{"compound": "GaN(0001) with three F for every four top Ga atoms, after adsorption of 5.7 HF per nm²", "system": "reaction HF(g) → HF(surface, split or whole), surface unit cell of 1.05 nm²", "method": "HSE06//r²SCAN+rVV10", "remark": "not checked against measurements; a rebuilt layer, which a real surface needn't reach; the polar slab has an unscreened field", "coverage-averaged reaction energy, 0 → this coverage [eV]": -1.17, "ΔE_r averaged over the coverage interval starting at 3.8 nm⁻² and ending at this coverage [eV]": -0.88}
{"compound": "Ru(10-10) + 4.4 H/nm² (adsorbed on the bare surface)", "system": "reaction H(g) → H(surface), surface unit cell of 0.92 nm²", "method": "r²SCAN+rVV10", "remark": "this method missed its lab check; its electronic state is in doubt; r2SCAN+rVV10's magnetism here may be an artefact", "coverage-averaged reaction energy, 0 → this coverage [eV]": -2.97}
{"compound": "hydroxylated MgO(111) surface (13.1 bridging OH per nm²) after substitution of 3.3 OH per nm² with Br", "system": "reaction OH(surface) + HBr(g) → Br(surface) + H2O(g), surface unit cell of 0.92 nm²", "method": "rev-vdW-DF2//r²SCAN+rVV10", "remark": "not checked against measurements", "coverage-averaged reaction energy, 0 → this coverage [eV]": -0.06, "ΔE_r averaged over the coverage interval starting at 1.1 nm⁻² and ending at this coverage [eV]": 0.09}
{"compound": "Cl adsorbed on clean Ge(100)-p(2×2) with tilted dimers, 9.4 atoms/nm²", "system": "reaction 1/2 Cl2(g) → Cl(surface), surface unit cell of 1.28 nm²", "method": "HSE06//r²SCAN+rVV10", "remark": "r2SCAN+rVV10 missed its lab check on metals; a rebuilt layer, which a real surface needn't reach", "coverage-averaged reaction energy, 0 → this coverage [eV]": -1.67, "ΔE_r averaged over the coverage interval starting at 7.8 nm⁻² and ending at this coverage [eV]": -1.22}